Q: What does r²SCAN give for an O atom (bonded to 2 In, 1 Ga and 1 Zn; 2.78 Å from the defect) at an O vacancy holding one H (charge +1; as H on metal; the missing O was bonded to 3 In and 1 Zn; nearest metals Zn at 1.8 Å, In at 2.2 Å, In at 2.3 Å, In at 2.5 Å and Zn at 3.0 Å) in amorphous InGaZnO4 (remark: not checked against measurements; a learned potential made the glass; without the cell's charged background, about 0.2 eV higher per unit of positive charge; with the core hole its sign may differ)?
A: The ΔEB(O 1s, initial state) with respect to the pristine-film O average is 0.20 eV and the O 1s binding energy shift in the initial-state approximation, relative to the same atom without the defect is 0.13 eV.

Task: estimate the LAK on r2SCAN geometries result for an O atom (bonded to 2 Ga and 1 Zn at 1.84 to 1.93 Å) in amorphous Ga-Zn oxide (Ga:Zn = 1:5) (defect-free, quenched sample 2) (remark: such values missed their lab check; a learned potential made the glass).
Answer: ¹⁷O quadrupolar coupling constant C_Q 4.95 MHz

Task: estimate the RPBE//r2SCAN+rVV10 result for the reaction SiH2Cl2(g) → SiH2Cl* + Cl* (dissociative adsorption; SiH2Cl goes to the Si atom and Cl to the Sb atom) at the two atoms of one dimer (bare Si and bare Sb) on H-terminated Si(001)-(2×1) except at the reaction site (periodic surface cell, 2.36 nm²) (remark: r2SCAN+rVV10 missed its lab check on barriers; other bonds change too; the surface rearranged as it relaxed).
Answer: activation barrier from the start of the path 1.12 eV, saddle-point energy relative to the separated reactants 1.33 eV, reverse barrier 0.72 eV and max(Ej − Ei) over all states i and later states j of the reaction path 1.33 eV

Q: What does rev-vdW-DF2//r2SCAN+rVV10 give for WCl5 adsorbed on a full inhibitor layer of acetic acid (bound by AcOH + OH* → C2H3O2* + H2O; 5.4 per nm²), less one molecule per cell, on amorphous Al₂O₃ surface bearing 7.2 OH groups per nm² (simulation cell cross-section 1.11 nm²) (remark: not checked against measurements; one patch of a glass that a learned potential made; the reference layer relaxed to a lower form; the slab has a lower form)?
A: The non-dissociative adsorption energy (negative if bound) is -1.42 eV.